Simulation summary

AMSET (on r2SCAN's bands) predicts that GaAlN2 [Pmn21] (wavelength: 248, thickness: 2000, diameter: 50, bias: 3, gap: HSE06, bands: semilocal) has a photodiode electron mobility μ_n of 889.4 cm²/(V s) and a hole mobility in the photodiode of 81.9 cm²/(V s).
AMSET (on r2SCAN's bands) predicts that orthorhombic AlLaSr2Ge2O9 [Cmcm] has a photodiode electron mobility μ_n of 32.6 cm²/(V s) and a hole mobility in the photodiode of 2.7 cm²/(V s).
AMSET (on r2SCAN's bands) gives rhombohedral GaCdAsS [R3m] (wavelength: 530, thickness: 600, diameter: 10, bias: 0.5, gap: HSE06, bands: semilocal) a photodiode electron mobility μ_n of 1694.0 cm²/(V s) and a hole mobility in the photodiode of 212.3 cm²/(V s).
AMSET (on r2SCAN's bands) gives Th5SnO12 [Pca21] (wavelength: 248, thickness: 2000, diameter: 80, bias: 5, gap: HSE06, bands: semilocal, shift: 0.34) (remark: with an input set by hand) a photodiode electron mobility μ_n of 66.9 cm²/(V s) and a hole mobility in the photodiode of 6.8 cm²/(V s).